r2SCAN+rVV10 run on stannous telluride [P63/mmc, hexagonal] finished: formation energy = -0.3 eV per atom; vs experiment: SnTe (NaCl structure (B1), Fm-3m): formation enthalpy -61.2 kJ/mol (298 K)